DFT results

Within DFT (LDA), polar orthorhombic (Pca21) ZrO2 with Y on 6.25% of the cation sites and W on 3.12% of the cation sites (stress-free, one quasi-random Zr29Y2WO64 cell, single domain, axis 1 the long one and 3 along the polarization as counted from fluorite) (remark: not checked against measurements) is found to have a piezo coefficient d33 of -3.6 pm/V, a piezo coefficient d31 of -1.1 pm/V, a piezo coefficient d32 of -2.8 pm/V, a piezo coefficient d15 of -1.9 pm/V, a piezo coefficient d24 of 9.4 pm/V and a thin-film piezoelectric coefficient d33,f along c, substrate-clamped of -5.00 pm/V.
polar Pca2₁ HfO2 with cation-site fractions of 3.12% Mg and 6.25% Ta (zero stress, single Hf29Ta2MgO64 SQS, single domain, axis 1 ∥ long axis, axis 3 ∥ P (fluorite reference)) was studied in r²SCAN+rVV10 (remark: not checked against measurements), where its piezo coefficient d33 equals -2.1 pm/V, its piezo coefficient d31 equals -3.1 pm/V, its piezo coefficient d32 equals -1.8 pm/V, its piezo coefficient d15 equals -2.7 pm/V, its piezo coefficient d24 equals 6.6 pm/V and its thin-film piezoelectric coefficient d33,f along c, substrate-clamped equals -3.51 pm/V.
ZrO2 (polar orthorhombic, No. 29) doped with Sc on 6.25% of cation sites and H on 3.12% of anion sites (zero stress, single Zr30Sc2O62H2 SQS, single domain, axis 1 ∥ long axis, axis 3 ∥ P (fluorite reference)) was studied in DFT-HSE06 (remark: not checked against measurements), where its piezo coefficient d33 equals -1.3 pm/V, its piezo coefficient d31 equals -4.0 pm/V, its piezo coefficient d32 equals -2.5 pm/V, its piezo coefficient d15 equals -3.9 pm/V, its piezo coefficient d24 equals 6.5 pm/V and its thin-film piezoelectric coefficient d33,f along c, substrate-clamped equals -3.13 pm/V.
Within DFT-HSE06, polar Pca2₁ HfO2 with cation-site fractions of 3.12% Sc and 3.12% P (zero stress, single Hf30ScPO64 SQS, single domain, axis 1 ∥ long axis, axis 3 ∥ P (fluorite reference)) (remark: not checked against measurements) is found to have a piezo coefficient d33 of -1.2 pm/V, a piezo coefficient d31 of -5.6 pm/V, a piezo coefficient d32 of -1.9 pm/V, a piezo coefficient d15 of -4.4 pm/V, a piezo coefficient d24 of 5.5 pm/V and a thin-film piezoelectric coefficient d33,f along c, substrate-clamped of -3.26 pm/V.
Within DFT-PBEsol, wurtzite-type ZnO with calcium substituted on 50% of the cation sites (zero stress, single Zn24Ca24O48 SQS, monodomain state) (remark: the same calculation in r2SCAN+rVV10 missed its lab check; uncertain, as one strain is very soft) is found to have a piezo coefficient d33 of 91.6 pm/V, a piezo coefficient d31 of -32.7 pm/V and a piezo coefficient d15 of -5.0 pm/V.
Within DFT (LDA), GaN (wurtzite), Be content 4.17% and Zr content 4.17% of cation sites (zero stress, single Ga44Be2Zr2N48 SQS, monodomain state) (remark: the same calculation in r2SCAN+rVV10 missed its lab check) is found to have a piezo coefficient d33 of 3.3 pm/V, a piezo coefficient d31 of -1.7 pm/V, a piezo coefficient d15 of -3.4 pm/V and a thin-film piezoelectric coefficient d33,f along c, substrate-clamped of 2.37 pm/V.
Within DFT (LDA), GaN (wurtzite), Sr content 16.7% and Sn content 16.7% of cation sites (zero stress, single Ga32Sr8Sn8N48 SQS, monodomain state) (remark: the same calculation in r2SCAN+rVV10 missed its lab check; the gap is narrow, which makes responses unsure; linear only in small strains; functionals disagree widely) is found to have a piezo coefficient d33 of 5.1 pm/V and a thin-film piezoelectric coefficient d33,f along c, substrate-clamped of 2.73 pm/V.
polar Pca2₁ HfO2 with cation-site fractions of 3.12% Sr and 3.12% Mo (zero stress, single Hf30SrMoO64 SQS, single domain, axis 1 ∥ long axis, axis 3 ∥ P (fluorite reference)) was studied in DFT (LDA) (remark: not checked against measurements), where its piezo coefficient d33 equals -2.7 pm/V, its piezo coefficient d31 equals -2.6 pm/V, its piezo coefficient d32 equals -1.6 pm/V, its piezo coefficient d15 equals -1.8 pm/V, its piezo coefficient d24 equals 8.4 pm/V and its thin-film piezoelectric coefficient d33,f along c, substrate-clamped equals -4.12 pm/V.
wurtzite ZnO with Zr on 4.17% of the cation sites and compensating vacancies on 4.17% of the cation sites (stress-free, one quasi-random Zn44Zr2O48 cell, single domain) was studied in DFT (LDA) (remark: the same calculation in r2SCAN+rVV10 missed its lab check), where its piezo coefficient d33 equals 15.1 pm/V, its piezo coefficient d31 equals -7.2 pm/V, its piezo coefficient d15 equals -14.4 pm/V and its thin-film piezoelectric coefficient d33,f along c, substrate-clamped equals 6.62 pm/V.
Al–Y co-doped polar o-phase HfO2 (Pca2_1) with Al on 3.12% and Y on 3.12% of cation sites, compensated by vacancies on 1.56% of O sites (zero stress, single Hf30AlYO63 SQS, single domain, axis 1 ∥ long axis, axis 3 ∥ P (fluorite reference)) was studied in DFT-r2SCAN (remark: not checked against measurements), where its piezo coefficient d33 equals -1.7 pm/V, its piezo coefficient d31 equals -5.0 pm/V, its piezo coefficient d32 equals -1.4 pm/V, its piezo coefficient d15 equals -4.1 pm/V, its piezo coefficient d24 equals 7.4 pm/V and its thin-film piezoelectric coefficient d33,f along c, substrate-clamped equals -3.36 pm/V.
Within DFT-HSE06, polar orthorhombic (Pca21) ZrO2 with Na on 6.25% of the cation sites and compensating vacancies on 4.69% of the O sites (zero stress, single Zr30Na2O61 SQS, single domain, axis 1 ∥ long axis, axis 3 ∥ P (fluorite reference)) (remark: not checked against measurements) is found to have a piezo coefficient d33 of 0.0 pm/V, a piezo coefficient d31 of -1.7 pm/V, a piezo coefficient d32 of -3.4 pm/V, a piezo coefficient d15 of -0.4 pm/V, a piezo coefficient d24 of 7.4 pm/V and a thin-film piezoelectric coefficient d33,f along c, substrate-clamped of -1.53 pm/V.
Within DFT-r2SCAN, polar Pca2₁ HfO2 with cation-site fractions of 3.12% Y and 3.12% V (zero stress, single Hf30YVO64 SQS, single domain, axis 1 ∥ long axis, axis 3 ∥ P (fluorite reference)) (remark: not checked against measurements) is found to have a piezo coefficient d33 of -1.8 pm/V, a piezo coefficient d31 of -7.3 pm/V, a piezo coefficient d32 of -1.7 pm/V, a piezo coefficient d15 of -6.9 pm/V, a piezo coefficient d24 of 6.8 pm/V and a thin-film piezoelectric coefficient d33,f along c, substrate-clamped of -3.95 pm/V.
ZnO (wurtzite), Na content 8.33% and B content 8.33% of cation sites (zero stress, single Zn40Na4B4O48 SQS, monodomain state) was studied in DFT-HSE06 (remark: the same calculation in r2SCAN+rVV10 missed its lab check), where its piezo coefficient d33 equals 13.8 pm/V, its piezo coefficient d31 equals -6.2 pm/V, its piezo coefficient d15 equals -9.6 pm/V and its thin-film piezoelectric coefficient d33,f along c, substrate-clamped equals 7.72 pm/V.
Hf0.5Zr0.5O2 (polar orthorhombic, No. 29) doped with Sc on 6.25% of cation sites and Cl on 3.12% of anion sites (zero stress, single Hf15Zr15Sc2O62Cl2 SQS, single domain, axis 1 ∥ long axis, axis 3 ∥ P (fluorite reference)) was studied in DFT (LDA) (remark: not checked against measurements), where its piezo coefficient d33 equals -3.6 pm/V, its piezo coefficient d31 equals -1.2 pm/V, its piezo coefficient d32 equals -2.4 pm/V, its piezo coefficient d15 equals -2.3 pm/V, its piezo coefficient d24 equals 7.7 pm/V and its thin-film piezoelectric coefficient d33,f along c, substrate-clamped equals -4.85 pm/V.
Within DFT-PBEsol, wurtzite-structure Zn0.67Mg0.33O with 8.33% cation-site occupancy by gallium and 4.17% charge-compensating metal-site vacancies (zero stress, single Zn26Mg16Ga4O48 SQS, monodomain state) (remark: the same calculation in r2SCAN+rVV10 missed its lab check) is found to have a piezo coefficient d33 of 25.1 pm/V, a piezo coefficient d31 of -10.1 pm/V, a piezo coefficient d15 of -11.1 pm/V and a thin-film piezoelectric coefficient d33,f along c, substrate-clamped of 11.93 pm/V.
Within DFT-r2SCAN, polar Pca2₁ ZrO2 with cation-site fractions of 6.25% Ba and 12.5% Ta (zero stress, single Zr26Ta4Ba2O64 SQS, single domain, axis 1 ∥ long axis, axis 3 ∥ P (fluorite reference)) (remark: not checked against measurements) is found to have a piezo coefficient d33 of -2.6 pm/V, a piezo coefficient d31 of -10.8 pm/V, a piezo coefficient d32 of -4.7 pm/V, a piezo coefficient d15 of -7.4 pm/V, a piezo coefficient d24 of 6.3 pm/V and a thin-film piezoelectric coefficient d33,f along c, substrate-clamped of -6.24 pm/V.
AlN (wurtzite), Ca content 25% and Sn content 25% of cation sites (zero stress, single Al24Ca12Sn12N48 SQS, monodomain state) was studied in r²SCAN+rVV10 (remark: this method missed its lab check), where its piezo coefficient d33 equals 12.5 pm/V, its piezo coefficient d31 equals -5.4 pm/V, its piezo coefficient d15 equals -5.7 pm/V and its thin-film piezoelectric coefficient d33,f along c, substrate-clamped equals 7.48 pm/V.
vacancy-compensated 12.5 cation% La-doped HfO2 in the polar Pca21 structure (3.12% of O sites vacant, layer-by-layer dopant filling of adjoining cation planes stacked along a) (zero external stress, Hf28La4O62 periodic cell, one domain, index 1 for the long axis and 3 for the polar axis, pointing along P relative to fluorite) was studied in DFT (LDA) (remark: not checked against measurements), where its piezo coefficient d33 equals -0.9 pm/V, its piezo coefficient d31 equals 1.1 pm/V, its piezo coefficient d32 equals -1.9 pm/V, its piezo coefficient d15 equals 2.1 pm/V, its piezo coefficient d24 equals 12.1 pm/V and its thin-film piezoelectric coefficient d33,f along c, substrate-clamped equals -1.24 pm/V.
Within DFT-PBEsol, polar orthorhombic (Pca21) Hf0.25Zr0.75O2 with Al on 12.5% of the cation sites and compensating vacancies on 3.12% of the O sites (zero stress, single Zr21Hf7Al4O62 SQS, single domain, axis 1 ∥ long axis, axis 3 ∥ P (fluorite reference)) (remark: not checked against measurements; a more distorted form of the stress-free polar phase is lower; functionals disagree widely) is found to have a piezo coefficient d33 of -8.1 pm/V and a thin-film piezoelectric coefficient d33,f along c, substrate-clamped of -9.79 pm/V.